DFT results

formula, space group, case, theory, result
tetragonal ordered BaHf0.5Zr0.5P2, P4mm, (001)-plane biaxial strain: +2%, PET-OMAD-S (machine-learned potential), "energy difference ΔE with respect to the unstrained lattice 8.944 meV per atom; average in-plane normal stress (+ tensile, − compressive) 2.555 GPa"
tetragonal ordered Ge0.25Si0.75, P-4m2, (100)-plane biaxial strain: -1.5%, r²SCAN, "energy difference ΔE with respect to the unstrained lattice 6.333 meV per atom; average in-plane normal stress (+ tensile, − compressive) -3.287 GPa"
monoclinic Ga3ScO6, Cm, (001)-plane biaxial strain: +2%, GFN1-xTB (tight binding), "energy difference ΔE with respect to the unstrained lattice 6.225 meV per atom; average in-plane normal stress (+ tensile, − compressive) 4.514 GPa"
cubic Zn3Li2Te4, P-43m, (111)-plane biaxial strain: -1.6%, PBEsol, "energy difference ΔE with respect to the unstrained lattice 3.188 meV per atom; average in-plane normal stress (+ tensile, − compressive) -1.216 GPa"
tetragonal Al2NiRh, P4/mmm, (001)-plane biaxial strain: -3.6%, PET-OMat-S (machine-learned potential), "energy difference ΔE with respect to the unstrained lattice 16.45 meV per atom; average in-plane normal stress (+ tensile, − compressive) -5.860 GPa"
Bi2WO6, Cmce, +2% uniaxial strain along [001], PET-OMat-S (machine-learned potential), energy difference ΔE with respect to the unstrained lattice 3.258 meV per atom; axial stress under uniaxial loading (tensile positive) 3.760 GPa
tetragonal ordered Hf0.5Ti0.5O2, P-421m, (110)-plane biaxial strain: -0.8%, PET-OMat-S+D3(BJ) (machine-learned potential), "energy difference ΔE with respect to the unstrained lattice 2.659 meV per atom; average in-plane normal stress (+ tensile, − compressive) -4.739 GPa"
tetragonal PtS, -, under +3.6% shear between [110] and [001], PBEsol, energy difference ΔE with respect to the unstrained lattice 2.099 meV per atom; σ_shear 1.028 GPa
rhombohedral NbKO3, R3m, (0001)-plane biaxial strain: -1%, CHGNet 0.3.0 (machine-learned potential), "energy difference ΔE with respect to the unstrained lattice 1.770 meV per atom; average in-plane normal stress (+ tensile, − compressive) -2.095 GPa"
Ti2Nb3N5, R-3m, +0.5% biaxial strain in the (11-20) plane, MACE-MPA-0 (machine-learned potential), "energy difference ΔE with respect to the unstrained lattice 0.711 meV per atom; average in-plane normal stress (+ tensile, − compressive) 2.193 GPa"
tetragonal ordered PbS0.2Se0.2Te0.6, I4mm, +1.6% axial strain in the [001] direction, GFN1-xTB (tight binding), energy difference ΔE with respect to the unstrained lattice 1.599 meV per atom; axial stress under uniaxial loading (tensile positive) 0.894 GPa
Ti2TaNbRu4, P4/mmm, -1% uniaxial strain along [110], r²SCAN, energy difference ΔE with respect to the unstrained lattice 1.221 meV per atom; axial stress under uniaxial loading (tensile positive) -2.519 GPa